FeO8Rh3Zn2 in R-3m | r²SCAN+U | bulk modulus 196 GPa